Ba2AuP [R-3m, rhombohedral]
functional: PET-OMAD-S (machine-learned potential)
atomic volume: 34.9 A^3/atom

Sr2SnO4 [Cmce, orthorhombic]
functional: r2SCAN+D3(BJ)
atomic volume: 14.7 A^3/atom